Computed values

Crystal	System	Method	Remark	Transition level above valence band of In0.5Ga0.5As (+2/0) [eV]
regular As-As bond with added 2 H near the interface of Al2O3 on As-terminated In0.5Ga0.5As(001)	depth 1.2 Å in the In0.5Ga0.5As, upper As-terminated (001) face against Al2O3, interface 1	TASK	one site in one model; includes a wider rearrangement of the stack; the same calculation in HSE06 missed its lab check	0.23